First-principles data

CoSrNa2O4 in No. 82, (100) surface plane, 5.7 Å thin film by PBEsol => conduction band minimum below the vacuum level 4.15 eV
SnInMg2Ba8 in No. 139 by PET-MAD-S 1.6 (machine-learned potential) => formation energy per atom -0.27 eV/atom